When the reaction Mo(cht)(CO)3 → Mo(cht)(CO)2* + CO (Mo(cht)(CO)3 = tricarbonyl(cycloheptatriene)molybdenum) at a full inhibitor layer of acetylacetone (enol) (bound by Hacac + OH* → C5H7O2* + H2O; 3.6 per nm²), less one molecule per cell, on amorphous Al2O3 surface bearing 7.2 OH groups per nm² (1.11 nm² cell) is calculated with HSE06-D3(BJ)//r2SCAN+rVV10 (remark: not checked against measurements; one patch of a glass that a learned potential made; the slab has a lower form), the reaction energy to the adsorbed products, relative to the separated reactants is 1.97 eV and the energy of the separated products relative to the separated reactants is 1.79 eV.
We ran optB88-vdW//rev-vdW-DF2 on the reaction CH3CH* + O* → CH3C* + OH* on Ru(10-11) (remark: not checked against measurements) and found that its ΔrE for separately adsorbed species is -0.33 eV.
When the dissociation step *Ir(CH2CCH2)(CO)3 → *Ir(CO)3 + *CH2CCH2 on the (111) facet of Ir is calculated with rev-vdW-DF2 (remark: this method puts whole depositions too far uphill), the ΔrE for separately adsorbed species is -0.20 eV.
We ran r2SCAN+rVV10//rev-vdW-DF2 on the decomposition CH3N* → CH3* + N* over Si-terminated PtSi(011), indexed with b < a < c (remark: not checked against measurements; the surface itself rearranges) and found that its ΔrE for separately adsorbed species is -0.22 eV.
When the reaction AsCl3(g) → AsCl2* + Cl* (dissociative adsorption; the two halves go to opposite ends of two neighbouring dimers) at whichever two nearby dimer atoms give the lowest path (bare Si and bare Si) on clean silicon (001) surface with a 2×1 reconstruction (2.36 nm² cell) is calculated with r2SCAN+rVV10 (remark: not checked against measurements), the E(product, best site found) − E(separated reactants) is -3.28 eV.
We ran RPBE//rev-vdW-DF2 on the reaction C2H4* + O* → CH2CH* + OH* on the Rh(211) surface (remark: not checked against measurements) and found that its ΔrE for separately adsorbed species is -0.10 eV.
When the etch step *MoCl4 + *Cl → MoCl5(g) (the Mo is an adatom, and takes Cl from the terrace) on Cl-covered Mo(110) (5.4 Cl atoms per nm² on the terrace) (1.12 nm² cell) is calculated with RPBE//r2SCAN+rVV10 (remark: not checked against measurements), the surface reaction energy before product desorption is -0.15 eV and the ΔE_reaction (product adsorbed, most stable form found) is -0.66 eV.
We ran r2SCAN+rVV10//rev-vdW-DF2 on the reaction Al(N(CH3)2)Cl* → AlCl* + N(CH3)2* on Al-terminated θ-CuAl2(001) (remark: this method puts whole depositions too far uphill) and found that its ΔrE for separately adsorbed species is 0.71 eV.
When formation of cyclo[CH2CH2CH2CHCH]* and H* from cyclo[CH2CH2CH2CH2CH]* on the TiN(100) facet with N/Ti termination is calculated with rev-vdW-DF2 (remark: not checked against measurements), the ΔrE for separately adsorbed species is 0.62 eV.
When IrCl(CO)(ads) → IrCl(ads) + CO(ads) on mixed-terminated (Al/Ir) IrAl(110) is calculated with optB88-vdW//rev-vdW-DF2 (remark: this method puts whole depositions too far uphill), the ΔrE for separately adsorbed species is -0.02 eV.
When the ligand transfer F* + Si(CH3)4 → CH3* + SiF(CH3)3, which hands CH3 to a top Ga atom (originally bonded to 3 F and 2 O) on fluorinated β-Ga2O3(010) with 11.6 F/nm² (1.37 nm² cell) is calculated with rev-vdW-DF2//r2SCAN+rVV10 (remark: not checked against measurements; the product has a lower form; the surface is metastable, as it has a lower form), the net reaction energy including product desorption, relative to the separated reactants is -0.08 eV and the energy change on desorption of the gaseous product is 1.28 eV.
We ran r2SCAN+rVV10//rev-vdW-DF2 on SiBrI2(a) → SiBrI(a) + I(a) on the Si-terminated (112) face of the tetragonal polymorph of MoSi2 (remark: not checked against measurements) and found that its ΔrE for separately adsorbed species is -0.53 eV.
When the Al–I scission step Al(N(CH3)2)I(a) → Al(N(CH3)2)(a) + I(a) on the γ-TiAl(110) slab with Al termination is calculated with optB88-vdW//rev-vdW-DF2 (remark: this method puts whole depositions too far uphill), the ΔrE for separately adsorbed species is 0.76 eV.
We ran optB88-vdW//r2SCAN+rVV10 on the reaction O-H* + HfCp(NMe2)3 → O-Hf(C5H5)(NMe2)2* + HNMe2 (HfCp(NMe2)3 = (cyclopentadienyl)tris(dimethylamido)hafnium) at a full inhibitor layer of 1,2,4-triazole (bound by triazole + OH* → C2H2N3* + H2O; 3.4 per nm²), less one molecule per cell, on amorphous SiO2 surface bearing 4.1 OH groups per nm² (1.45 nm² cell) (remark: not checked against measurements; one patch of a glass that a learned potential made; the slab has a lower form) and found that its reaction energy to the adsorbed products, relative to the separated reactants is -2.04 eV and its energy of the separated products relative to the separated reactants is -0.96 eV.
We ran optB88-vdW//r2SCAN+rVV10 on the reaction MoO2Cl2 → MoO2Cl2* (between the inhibitors) at a full inhibitor layer of acetylacetone (enol) (bound by Hacac → C5H7O2* + ½ H2; 2.7 per nm²) on clean tungsten (110) surface (1.48 nm² cell) (remark: not checked against measurements) and found that its reaction energy to the adsorbed products, relative to the separated reactants is -2.53 eV.
We ran RPBE//rev-vdW-DF2 on the reaction Co(acac)3* → Co(acac)2* + acac* on Co/Si-terminated CoSi(100) (acac: acetylacetonate) (remark: this method puts whole depositions too far uphill) and found that its ΔrE for separately adsorbed species is -1.17 eV.
We ran PBE0-D3(BJ) on r2SCAN+rVV10 geometries on the reaction Zr-O + NH3 → Zr-NH2 + H-O of one molecule with one Zr-O bond in a-ZrO2 (at one 2.18 Å bond picked for a low product, with the attacked Zr bonded to 6 O, and the leaving O to 4 Zr at angles of 100°, 103° and 106° to the bond) (remark: the same calculation in r2SCAN+rVV10 missed its lab check on reaction energies; a learned potential made the glass; other bonds change too; the search is unsure in glasses with a metal; the attacked bond doesn't fully break) and found that its reaction energy relative to the gas-phase molecule and the pristine glass (negative = exothermic) is -0.13 eV.
We ran optB88-vdW//rev-vdW-DF2 on the cleavage of adsorbed CH3NCH into adsorbed CH3NC and one H adatom on the Si-terminated (021) face of TiSi2 in the C49 structure (lattice constants ordered a < c < b) (remark: not checked against measurements) and found that its ΔrE for separately adsorbed species is 0.31 eV.